DFT results

a (100)-oriented tetragonal ScPtAg surface [P4/nmm] (8.7 Å slab) was studied in TM (remark: doubtful), where its density of electronic states g(E) within roughly 0.2 eV on either side of the Fermi level equals 0.538 states/eV per atom.
a (0001)-oriented hexagonal IrAl3 surface [P6_3/mmc] (3.9 Å slab) was studied in DFT-HSE06, where its density of electronic states g(E) within roughly 0.2 eV on either side of the Fermi level equals 1.312 states/eV per atom.
a (010)-oriented orthorhombic SrInSn4 surface [Immm] (10.5 Å slab) was studied in DFT-r2SCAN (remark: doubtful), where its density of electronic states g(E) within roughly 0.2 eV on either side of the Fermi level equals 0.407 states/eV per atom.
Within r2SCAN-L, tetragonal Ir3Co [I4/mmm] is found to have a density of electronic states g(E) within roughly 0.2 eV on either side of the Fermi level of 1.085 states/eV per atom, a mean Fermi velocity ⟨vF⟩ of 4.140 10⁵ m/s, a spin polarization around the Fermi energy of -9.81 % and a highest spin moment of any atom of 1.643 μ_B.
Within r2SCAN+rVV10, a (11-20)-oriented rhombohedral Ba2NiCu surface [R3m] (6.4 Å slab) is found to have a density of electronic states g(E) within roughly 0.2 eV on either side of the Fermi level of 0.564 states/eV per atom.
Within BLYP, the (100) surface of YAsO [Imm2] (7.8 Å film) is found to have a density of electronic states g(E) within roughly 0.2 eV on either side of the Fermi level of 0.121 states/eV per atom.
PtPdZn4 [C2/m] was studied in DFT-PBEsol, where its density of electronic states g(E) within roughly 0.2 eV on either side of the Fermi level equals 0.280 states/eV per atom.
a (100)-oriented tetragonal Nb8Mo surface [I4/mmm] (9.8 Å slab) was studied in DFT-r2SCAN, where its density of electronic states g(E) within roughly 0.2 eV on either side of the Fermi level equals 1.074 states/eV per atom.